According to HSE06, Pt10NiPd (C2/m) has a net moment of 0.0 μB/atom. At the r2SCAN level, TaRuCoGa (F-43m) shows a net moment of 0.3 μB/atom. At the PBEsol level, cubic CoAu3 (Pm-3m) (fixed CoPt3 cell) (remark: doubtful) shows a net moment of 0.4 μB/atom. At the PBEsol+SOC level, tetragonal URuGa5 (P4/mmm) shows a net moment of 0.0 μB/atom. According to PBEsol, tetragonal KGdTe4 (P4/nbm) has a net moment of 1.2 μB/atom. According to HSEsol, rhombohedral Rh4Ni (R-3m) has a net moment of 0.3 μB/atom. According to PBEsol, Cs2FeBrF6 (I4/mmm) (+2.4% uniaxial strain along [110], other dimensions held) has a net moment of 0.5 μB/atom. According to r2SCAN, tetragonal Fe5PtPd3Ni (P4mm) has a net moment of 1.7 μB/atom.